Simulation summary

tetragonal Mg4Ga8Sn3SiN16 (I-4m2, tetragonal), (101) facet
functional: r2SCAN
remark: may be polar
γ_surf: 2.24 J/m2

Hf3Si (P42/n), (111) surface
functional: r2SCAN+rVV10
γ_surf: 2.39 J/m2

BiAsO4 (I41/a), (001) surface
functional: r2SCAN
γ_surf: 0.61 J/m2

LaPtIn (P-62m), (20-21) surface
functional: r2SCAN
γ_surf: 1.03 J/m2